Within r2SCAN on HSE06 geometries, the ruthenium interstitial in Si-I (charge -1, spin 1/2, about D2d symmetry, nucleus: Si with 4 Si at 2.35 to 2.36 Å, 4.51 Å from the atom with the most spin, mean of 8 alike) (remark: the isotropic part lacks core polarization) is found to have a ²⁹Si isotropic hyperfine coupling constant of -18.4 MHz and a b(²⁹Si) (A∥ = a + 2b) of -1.52 MHz.